DD-r2SCAN predicts that platinum incorporated on the aluminum sublattice in AlN (net spin 1 μB at charge +2 and 2 μB at charge +1) (remark: such values missed their lab check) has a vertical optical emission energy, conduction band to defect, charge +2 before capture of 4.92 eV, a vertical optical transition energy for electron ionization at q = +1 of 6.26 eV, an Eem for hole capture at q = +1 (vertical, if radiative) of 0.39 eV and a vertical optical ionization energy, hole to the valence band, initial charge state +2 of 1.73 eV.